{"formula": "F-terminated α-cristobalite SiO2(101) (4.9 F nm⁻²)", "case": "etch step (*O)3SiF + CF4(g) → (*O)2SiF2 + *OCF3 (CF4 breaking the Si-O back bond), in-plane cell area of 1.63 nm²", "xc": "r2SCAN+rVV10", "final-state length of the newly formed Si–F bond [Å]": 1.56, "final-state length of the newly formed O–C bond [Å]": 1.36}
{"formula": "Si(100)-(2×1), with one H on each dimer atom", "case": "etch step (*Si)2SiF2 + HF(g) + H2O(g) → (*Si)SiF3 + *SiH + H2O(g) (HF breaking the Si-Si back bond, with H2O as the proton's relay; once the site has reacted with 1 HF), 1.18 nm² cell", "xc": "r2SCAN+rVV10", "product-state length of the new Si-F bond [Å]": 1.59, "product-state length of the new Si-H bond [Å]": 1.49}